| Formula | Space group | System | Method | Result |
|---|---|---|---|---|
| MnPd12Au3 | P4/mmm | - | r2SCAN+rVV10 | density of states N(E) averaged over approximately EF ± 0.4 eV 1.030 states/eV per atom; max. atomic spin moment ms 4.269 Bohr magnetons |
| NbMoSe3Te | P-3m1 | - | r2SCAN+SOC | density of states N(E) averaged over approximately EF ± 0.4 eV 0.421 states/eV per atom |
| SrY3Zn4 | P4/mmm | neutral Sr vacancy, 32-atom cell | DFT (LDA) | density of states N(E) averaged over approximately EF ± 0.4 eV 0.847 states/eV per atom |
| Zr2VCo3 | R-3m | - | DFT (LDA) | density of states N(E) averaged over approximately EF ± 0.4 eV 1.050 states/eV per atom |